Simulation summary

r2SCAN run on BaCa2SiO5 (space group P-42m) (remark: doubtful: the cell and its end members may not have kept one structure) finished: formation energy referenced to the P-43m phases of Ba3SiO5 and Ca3SiO5 = 72.19 meV per atom